First-principles data

[DFT (PBE)] LiNbO3-type ZnGeO3 [R3c]: volume = 10.1 Å³/atom
[DFT (PBE)] CsBrF [I4/mmm], -0.75% biaxial strain in the (001) plane: volume = 30.1 Å³/atom